{"formula": "CdI2-type cobalt bromide", "xc": "HSEsol", "remark": "in its own antiferromagnetic order", "net spin moment [μB/atom]": 0.00}
{"formula": "NiCO3", "sg": "R-3c", "xc": "DFT-PBE", "remark": "in its own antiferromagnetic order", "net spin moment [μB/atom]": 0.00}
{"formula": "Nb3Au", "sg": "Pm-3n", "xc": "HSEsol", "net spin moment [μB/atom]": 0.32}
{"formula": "cubic Pd2MnSn", "sg": "Fm-3m", "xc": "DFT-PBEsol", "net spin moment [μB/atom]": 1.02, "expt.": "saturation moment per atom 1.05 μB"}